First-principles data

r2SCAN+rVV10 run on F-adsorbed Al(110) (θ = 6.7 F/nm², initially adsorbate-free surface), reaction F(g) → F(surface), A = 0.90 nm² per surface cell (remark: this method missed its lab check; a rebuilt layer, which a real surface needn't reach) finished: integral reaction energy at this coverage, averaged from zero coverage = -5.67 eV
HSE06//r2SCAN+rVV10 run on Si(111), with one H on each top Si atom, after adsorbing 1.7 H per nm², reaction H(g) → H(surface), 1.15 nm² cell (remark: r2SCAN+rVV10 missed its lab check on metals; a rebuilt layer, which a real surface needn't reach) finished: integral reaction energy at this coverage, averaged from zero coverage = -1.96 eV
RPBE//r2SCAN+rVV10 run on initially bare Ru(0001), after adsorbing 5.3 H per nm², reaction H(g) → H(surface), 0.76 nm² cell (remark: r2SCAN+rVV10 missed its lab check) finished: integral reaction energy at this coverage, averaged from zero coverage = -2.74 eV
HSE06//r2SCAN+rVV10 run on hydroxyl-terminated cubic bixbyite In2O3(111) carrying 3.4 bridging OH groups per nm², after 0.6 OH groups per nm² were each replaced by one Cl, reaction OH(surface) + HCl(g) → Cl(surface) + H2O(g), A = 1.78 nm² per surface cell (remark: not checked against measurements) finished: integral reaction energy at this coverage, averaged from zero coverage = -1.04 eV
(RPA+rSE)@PBEsol//r2SCAN+rVV10 run on initially clean amorphous Al2O3 with 2.7 O atoms per nm² each replaced by 2 Cl, reaction O(surface) + 2 HCl(g) → 2 Cl(surface) + H2O(g), A = 1.11 nm² per surface cell (remark: not checked against measurements; a rebuilt layer, which a real surface needn't reach; one patch of a glass that a learned potential made) finished: integral reaction energy at this coverage, averaged from zero coverage = -1.36 eV
RPBE//r2SCAN+rVV10 run on slab of AlN(0001) passivated with NH2 on ¾ of its uppermost Al atoms and NH3 on the remaining ¼, after one-for-one replacement of NH2 by Br to a coverage of 1.0 Br/nm², reaction NH2(surface) + 1/2 Br2(g) → Br(surface) + 1/2 N2(g) + H2(g), A = 1.00 nm² per surface cell (remark: not checked against measurements; the polar slab has an unscreened field) finished: integral reaction energy at this coverage, averaged from zero coverage = -0.45 eV
RPBE//r2SCAN+rVV10 run on Si0.5Ge0.5(100), with OH on each dimer's Si and H on its Ge, on alternate sides of the row, after replacing 2.4 OH per nm² by F, reaction OH(surface) + HF(g) → F(surface) + H2O(g), A = 1.23 nm² per surface cell (remark: r2SCAN+rVV10 missed its lab check on metals; one random arrangement of the alloy) finished: integral reaction energy at this coverage, averaged from zero coverage = -0.45 eV, coverage-averaged reaction energy, 1.6 nm⁻² → this coverage = -0.46 eV
rev-vdW-DF2//r2SCAN+rVV10 run on initially bare RuAl(110), after adsorbing 1.0 N per nm², reaction 1/2 N2(g) → N(surface), 1.00 nm² cell (remark: r2SCAN+rVV10 missed its lab check; r2SCAN+rVV10's magnetism here may be an artefact) finished: integral reaction energy at this coverage, averaged from zero coverage = -0.86 eV
RPBE//r2SCAN+rVV10 run on initially bare wurtzite ZnO(10-10) with 1.5 O/nm² each replaced by 2 Br, reaction O(surface) + 2 HBr(g) → 2 Br(surface) + H2O(g), A = 1.34 nm² per surface cell (remark: not checked against measurements) finished: integral reaction energy at this coverage, averaged from zero coverage = -2.05 eV, coverage-averaged reaction energy, 0.7 nm⁻² → this coverage = -2.02 eV
RPBE//r2SCAN+rVV10 run on a-HfO2, initial OH density 6.7 nm⁻², OH → F exchange 3.3 nm⁻², reaction OH(surface) + HF(g) → F(surface) + H2O(g), A = 1.20 nm² per surface cell (remark: not checked against measurements; a rebuilt layer, which a real surface needn't reach; one patch of a glass that a learned potential made) finished: integral reaction energy at this coverage, averaged from zero coverage = -0.62 eV, coverage-averaged reaction energy, 1.7 nm⁻² → this coverage = -0.55 eV
r2SCAN+rVV10 run on rearranged hydroxylated hexagonal La2O3(0001) surface with OH groups, after substitution of F for 10.0 OH per nm², reaction OH(surface) + 1/2 F2(g) → F(surface) + 1/2 O2(g) + 1/2 H2(g), A = 1.20 nm² per surface cell (remark: not checked against measurements; a rebuilt layer, which a real surface needn't reach) finished: integral reaction energy at this coverage, averaged from zero coverage = -1.12 eV
r2SCAN+rVV10 run on α-cristobalite SiO2(101) with 4.9 F per nm², after replacing 3.7 O per nm² by 2 F each, reaction O(surface) + F2(g) → 2 F(surface) + 1/2 O2(g), 1.63 nm² cell (remark: not checked against measurements) finished: integral reaction energy at this coverage, averaged from zero coverage = -3.99 eV
rev-vdW-DF2//r2SCAN+rVV10 run on GaN(0001) with 75% of the surface Ga atoms terminated by OH and 25% by H2O, after adsorption of 3.8 HF/nm², reaction HF(g) → HF(surface, split or whole), A = 1.05 nm² per surface cell (remark: not checked against measurements; a rebuilt layer, which a real surface needn't reach; the polar slab has an unscreened field; the starting surface has a lower form) finished: integral reaction energy at this coverage, averaged from zero coverage = -0.94 eV, coverage-averaged reaction energy, 1.9 nm⁻² → this coverage = -0.80 eV
rev-vdW-DF2//r2SCAN+rVV10 run on N-adsorbed Cu(111) (θ = 9.1 N/nm², initially adsorbate-free surface), reaction NH3(g) → N(surface) + 3/2 H2(g), A = 0.66 nm² per surface cell (remark: r2SCAN+rVV10 missed its lab check; a rebuilt layer, which a real surface needn't reach) finished: integral reaction energy at this coverage, averaged from zero coverage = 1.78 eV
rev-vdW-DF2//r2SCAN+rVV10 run on bixbyite-type Y2O3(111) with 0.5 HCl per nm² adsorbed on the clean surface, reaction HCl(g) → HCl(surface, split or whole), A = 1.94 nm² per surface cell (remark: not checked against measurements) finished: integral reaction energy at this coverage, averaged from zero coverage = -3.20 eV
RPBE//r2SCAN+rVV10 run on initially bare NiAl(110), after adsorbing 4.3 I per nm², reaction 1/2 I2(g) → I(surface), 0.92 nm² cell (remark: r2SCAN+rVV10 missed its lab check) finished: integral reaction energy at this coverage, averaged from zero coverage = -1.09 eV, coverage-averaged reaction energy, 1.1 nm⁻² → this coverage = -1.10 eV
HSE06//r2SCAN+rVV10 run on initially bare MgO(100) surface at HBr coverage of 5.7 nm⁻², reaction HBr(g) → HBr(surface, split or whole), A = 1.41 nm² per surface cell (remark: not checked against measurements; a rebuilt layer, which a real surface needn't reach) finished: integral reaction energy at this coverage, averaged from zero coverage = -1.13 eV, coverage-averaged reaction energy, 2.8 nm⁻² → this coverage = -1.01 eV
r2SCAN+rVV10 run on rutile SnO2(110) pre-fluorinated to 4.7 terminal and 4.7 bridging F per nm², with 4.7 HF per nm² subsequently adsorbed, reaction HF(g) → HF(surface, split or whole), A = 1.29 nm² per surface cell (remark: not checked against measurements; a rebuilt layer, which a real surface needn't reach; sensitive to the slab's thickness) finished: integral reaction energy at this coverage, averaged from zero coverage = -0.56 eV, coverage-averaged reaction energy, 3.1 nm⁻² → this coverage = -0.54 eV
RPBE//r2SCAN+rVV10 run on clean p(2×2)-reconstructed Ge(100) surface with asymmetric (buckled) dimers after uptake of 0.8 O atoms/nm², reaction O(g) → O(surface), A = 1.28 nm² per surface cell (remark: r2SCAN+rVV10 missed its lab check on metals; a rebuilt layer, which a real surface needn't reach) finished: integral reaction energy at this coverage, averaged from zero coverage = -4.96 eV
HSE06//r2SCAN+rVV10 run on initially bare β-Si3N4(10-10), after adsorbing 1.5 HCl per nm², reaction HCl(g) → HCl(surface, split or whole), 1.32 nm² cell (remark: not checked against measurements; a rebuilt layer, which a real surface needn't reach) finished: integral reaction energy at this coverage, averaged from zero coverage = -4.22 eV, coverage-averaged reaction energy, 0.8 nm⁻² → this coverage = -4.33 eV
HSE06//r2SCAN+rVV10 run on initially bare anatase TiO2(101), after replacing 0.9 O per nm² by 2 F each, reaction O(surface) + 2 HF(g) → 2 F(surface) + H2O(g), 1.16 nm² cell (remark: not checked against measurements) finished: integral reaction energy at this coverage, averaged from zero coverage = -1.33 eV